bare WC(0001), ending in W, ordered monolayer of the carboxylic acid C19H38O2 (R-COOH → RCOO* + ½ H2, R = octadecyl), surface density 3.9 molecules per nm², 2 in each cell by rev-vdW-DF2 (remark: a carboxylate has bent over, and binds through its carbon too) => number of gauche bonds in the tails 0 per cell, mean number of bonds to the surface 3.5 per molecule, mean bond length from the molecule's O to the surface's W 2.05 Å, mean bond length from the molecule's C to the surface's W 2.50 Å
bare hexagonal La2O3(0001), ordered monolayer of the carboxylic acid C5H10O2 (R-COOH → RCOO* + H*, R = butyl, H* on a surface anion), 2.99 molecules per nm², 2 per cell by rev-vdW-DF2 (remark: includes a rearrangement of the surface) => number of gauche bonds in the tails 0 per cell, mean number of bonds to the surface 4 per molecule, mean bond length from the molecule's O to the surface's La 2.78 Å
adsorbate-free wurtzite-structure ZnO(10-10), ordered monolayer of the alcohol C4H10O (R-OH → RO* + H*, R = butyl, H* on a surface anion), surface density 4.47 molecules per nm², 3 in each cell by rev-vdW-DF2 (remark: protons moved, so the layer isn't quite the equation's product) => number of gauche bonds in the tails 0 per cell, mean number of bonds to the surface 1 per molecule, mean bond length from the molecule's O to the surface's Zn 2.00 Å
pristine Al(111), ordered monolayer of the carboxylic acid C12H24O2 (R-COOH → RCOO* + ½ H2, R = undecyl), surface density 4.84 molecules per nm², 1 in each cell by rev-vdW-DF2 => number of gauche bonds in the tails 0 per cell, mean number of bonds to the surface 2 per molecule, mean bond length from the molecule's O to the surface's Al 1.92 Å